DFT results

When V2Sn2S5Se3 (space group No. 8) is calculated with rVV10, the cell volume per atom is 23 Å³/atom.

We ran GGA-PBEsol on MgZrPd2 (space group No. 123) and found that its cell volume per atom is 17 Å³/atom.

When HgZn2SSe2 (space group No. 44) is calculated with PET-OMat-S (machine-learned potential), the cell volume per atom is 25 Å³/atom.

We ran GGA-PBEsol on Ta4CoIr3Ge4 (space group No. 6) and found that its cell volume per atom is 15 Å³/atom.

When Ba4Se3Te (space group No. 139) is calculated with HSE06 hybrid DFT, the cell volume per atom is 38 Å³/atom.

We ran r²SCAN+rVV10 on LiInSe2 (space group No. 166) and found that its cell volume per atom is 21 Å³/atom.

We ran GGA-PBEsol on TiTaNb3 (space group No. 12) and found that its cell volume per atom is 17 Å³/atom.

We ran GGA-PBEsol on Y4Cu4O4SeS3 (space group No. 107) and found that its cell volume per atom is 15 Å³/atom.

We ran GGA-PBEsol on Sn6S5 (space group C2/m) and found that its cell volume per atom is 24 Å³/atom.

When Sr2AgZn (space group No. 6) is calculated with GGA-PBEsol, the cell volume per atom is 30 Å³/atom.

When LaPd6Te2 (space group No. 107) is calculated with r2SCAN meta-GGA, the cell volume per atom is 20 Å³/atom.

We ran SevenNet-0 (machine-learned potential) on Rb2Na2Cd2TeSe3 (space group No. 6) and found that its cell volume per atom is 33 Å³/atom.

When BiSeCl (space group No. 11) is calculated with MACE-MPA-0+D3(BJ) (machine-learned potential), the cell volume per atom is 30 Å³/atom.

We ran GGA-PBEsol on Zr2ZnIn (space group P4/mmm) and found that its cell volume per atom is 19 Å³/atom.

When Ag2Pd3Sn (space group No. 12) is calculated with PET-OMAD-S (machine-learned potential), the cell volume per atom is 16 Å³/atom.

We ran GGA-PBEsol on SrRhBi (space group No. 11) and found that its cell volume per atom is 29 Å³/atom.